Formula; Symmetry; Method; Remark; Alloy formation enthalpy from the Cm parent compounds Sc2In2Ga3N7 and Sc2In2Al3N7 [meV/atom]
Sc2In2AlGa2N7; Cm; TPSS; doubtful: it includes the strain energy of another functional's geometry; 1.273